r2SCAN+rVV10 run on polar orthorhombic (Pca21) HfO2 with Sr on 6.25% of the cation sites and W on 6.25% of the cation sites, stress-free, one quasi-random Hf28Sr2W2O64 cell, uniform polarization reversal with oxygen crossing the cation planes, through Pbcm finished: volume per cation at the transition state = 32.95 Å3, computed bandgap energy (at the transition state) = 2.79 eV
r2SCAN+rVV10 run on polar orthorhombic (Pca21) HfO2 with Al on 6.25% of the cation sites and H on 3.12% of the anion sites, stress-free, one quasi-random Hf30Al2O62H2 cell, lowest unconstrained path found for polarization reversal in 32 formula units finished: volume per cation at the transition state = 32.95 Å3, computed bandgap energy (at the transition state) = 4.91 eV
r2SCAN+rVV10 run on antipolar o-ZrO2 (Pbca) with Ce substituted at 12.5% of the cation sites, +2% biaxial strain relative to the polar phase's (111) plane, lowest-energy orientation for this phase, one Zr28Ce4O64 SQS cell finished: volume per cation = 35.51 Å3, mean in-plane stress (tensile positive) = 7.6 GPa
r2SCAN+rVV10 run on rock-salt AlN co-doped with 8.33 at.% Li and 16.7 at.% Si (cation basis), zero stress, one Al36Si8Li4N48 special quasirandom structure (SQS) finished: volume per cation = 16.17 Å3